Computed values

| compound | case | method | remark | d$_{TS}$(Si–O) of the bond formed in the reaction [angstrom] | d$_{TS}$(H–Si) of the bond formed in the reaction [angstrom] | d$_{TS}$(Si–H) of the bond cleaved in the reaction [angstrom] | d$_{TS}$(O–Si) of the bond cleaved in the reaction [angstrom] | minimum possible magnitude of the transition state's imaginary frequency [1/cm] | zero-point correction to the activation energy measured from the separated reactants [eV] |
|---|---|---|---|---|---|---|---|---|---|
| amorphous SiO$_2$ after drying, with exposed, strained Si and a free OH coverage of 1.4 per nm² | reaction SiH3Me → SiH2Me* + H* (opening one of the surface's Si-O bonds; SiH3Me = methylsilane), A = 1.45 nm² per cell | r²SCAN+rVV10 | one patch of a glass that a learned potential made; the slab has a lower form | 2.12 | 1.62 | 1.63 | 1.85 | 150 | 0.08 |